Simulation summary

When CCr4N3 (Pm-3m, no. 221) is calculated with MACE-MPA-0 (machine-learned potential) (remark: not the ground state), the formation energy is -0.33 eV/atom.
When Nb3MoS8 (P-6m2) is calculated with vdW-DF-cx, the mean atomic volume is 18.8 Å³/atom.